{"compound": "SrCaF2", "space_group": "R-3m", "system": "T/K = 300", "method": "r²SCAN", "remark": "metallic, and in good metals electrons carry most of the heat; the lattice part leaves out scattering by electrons, so may be too high", "lattice thermal conductivity κL of an individual 100 nm crystallite along the a axis [W/(m K)]": 3.1, "b-axis lattice thermal conductivity of a single 100 nm grain [W/(m K)]": 3.1, "lattice contribution to the thermal conductivity along c within one grain of size 100 nm [W/(m K)]": 2.9}
{"compound": "In2SnTeO8", "space_group": "Cmmm", "system": "T/K = 600", "method": "r²SCAN", "lattice thermal conductivity κL of an individual 100 nm crystallite along the a axis [W/(m K)]": 8.0, "b-axis lattice thermal conductivity of a single 100 nm grain [W/(m K)]": 4.5, "lattice contribution to the thermal conductivity along c within one grain of size 100 nm [W/(m K)]": 8.2}
{"compound": "NaBa3PaO6", "space_group": "R-3c", "system": "T/K = 300", "method": "r²SCAN", "lattice thermal conductivity κL of an individual 100 nm crystallite along the a axis [W/(m K)]": 1.7, "b-axis lattice thermal conductivity of a single 100 nm grain [W/(m K)]": 1.7, "lattice contribution to the thermal conductivity along c within one grain of size 100 nm [W/(m K)]": 2.0}
{"compound": "GeSb", "space_group": "C2/m", "system": "at 300 K", "method": "r²SCAN+rVV10", "lattice thermal conductivity κL of an individual 100 nm crystallite along the a axis [W/(m K)]": 1.9, "b-axis lattice thermal conductivity of a single 100 nm grain [W/(m K)]": 7.1, "lattice contribution to the thermal conductivity along c within one grain of size 100 nm [W/(m K)]": 2.2}
{"compound": "Ba2Cu(PO4)2", "space_group": "C2/m", "system": "T/K = 600", "method": "r²SCAN", "lattice thermal conductivity κL of an individual 100 nm crystallite along the a axis [W/(m K)]": 1.3, "b-axis lattice thermal conductivity of a single 100 nm grain [W/(m K)]": 1.7, "lattice contribution to the thermal conductivity along c within one grain of size 100 nm [W/(m K)]": 1.2}
{"compound": "Gd2ZrO5", "space_group": "Cmcm", "system": "T/K = 300", "method": "r²SCAN", "lattice thermal conductivity κL of an individual 100 nm crystallite along the a axis [W/(m K)]": 6.5, "b-axis lattice thermal conductivity of a single 100 nm grain [W/(m K)]": 3.8, "lattice contribution to the thermal conductivity along c within one grain of size 100 nm [W/(m K)]": 6.0}
{"compound": "europium trichloride", "space_group": "P2_1/m", "system": "T/K = 300", "method": "r²SCAN+rVV10", "lattice thermal conductivity κL of an individual 100 nm crystallite along the a axis [W/(m K)]": 1.1, "b-axis lattice thermal conductivity of a single 100 nm grain [W/(m K)]": 1.9, "lattice contribution to the thermal conductivity along c within one grain of size 100 nm [W/(m K)]": 1.1}
{"compound": "Ba2Zn2As3", "space_group": "C2/m", "system": "T/K = 300", "method": "r²SCAN+rVV10", "lattice thermal conductivity κL of an individual 100 nm crystallite along the a axis [W/(m K)]": 1.2, "b-axis lattice thermal conductivity of a single 100 nm grain [W/(m K)]": 1.8, "lattice contribution to the thermal conductivity along c within one grain of size 100 nm [W/(m K)]": 1.2}